formula & symmetry & functional & lattice parameter a [angstrom] & unit-cell parameter b [angstrom] & unit-cell parameter c [angstrom] & mass per unit volume [g/cm^3] & average nearest-neighbour interatomic distance [angstrom] & angle β between the conventional lattice vectors a and c [degrees] \\
\hline
TaNbMo$_2$Ir$_4$Si$_4$ & Pm & PBEsol & 6.305 & 3.798 & 7.175 & 13.02 & 2.440 & 90.06 \\